stannite Cu2CdSiTe4 (space group I-42m), -3% uniaxial strain along [100], other dimensions held by DFT-HSE06 -> calculated energy band gap 1.34 eV
MgY2Rh2 (space group Immm, No. 71), at p = 1.5 GPa by DFT-PBEsol -> softest optical mode frequency at q = 0 (negative if unstable) 110.2 cm⁻¹
NaLiIn2Te4 (space group I-4) by HISS -> calculated smallest valence-to-conduction band gap at the same k-point 2.467 eV
BaIrSiO6 (space group P312, No. 149) by DFT-r2SCAN -> atomic volume 13.8 Å³ per atom
Cu4ZrS4 (space group I-42m, No. 121) by r2SCAN+D3(BJ) -> atomic volume 18.0 Å³ per atom
Zn4S2SeTe (space group Pm, No. 6), uniaxial strain ε = -1.6% along [100] by DFT-PBEsol (remark: without LO-TO splitting) -> highest optical phonon frequency at Γ 319 cm⁻¹
Hf2FeCoAl8 (space group I4/mmm, No. 139) by HISS -> N(E) within ~0.4 eV of EF 0.282 states/eV per atom, spin polarization near EF 5.05 %, largest local magnetic moment (spin contribution) 1.776 μ_B
BBr3 (space group P63/m, No. 176), at p = 1 GPa by PBEsol+D3 -> softest optical mode frequency at q = 0 (negative if unstable) 44.06 cm⁻¹
PbGe3Si6 (space group Imm2, No. 44) by DFT-r2SCAN -> softest optical mode frequency at q = 0 (negative if unstable) 38.80 cm⁻¹
HfTi2N2 (space group Immm, No. 71) by DFT-HSE06 -> formation enthalpy -1.62 eV per atom
Ba2Sr2Ti2Te7Se (space group P1, No. 1) by r2SCANh -> calculated smallest valence-to-conduction band gap at the same k-point 1.776 eV
AlB2Sb3 (space group P3m1) by PET-MAD-S 1.6 (machine-learned potential) -> atomic volume 21.6 Å³ per atom
coesite (SiO2) (space group C2/c), +0.5% biaxial strain in the (010) plane by DFT-r2SCAN -> strain energy 0.445 meV atom⁻¹, average in-plane stress (tensile positive) 1.246 GPa
CaLaAgTe3 (space group P21/m, No. 11) by rSCAN -> CBM effective mass 0.42 m₀
TaNbCu3Al3 (space group P4mm, No. 99), biaxial ε∥ = +3%, (001) plane by DFT-r2SCAN -> softest optical mode frequency at q = 0 (negative if unstable) 111.5 cm⁻¹
SrSnP2O8 (space group C2/m, No. 12) by DFT-PBEsol -> calculated smallest valence-to-conduction band gap at the same k-point 3.883 eV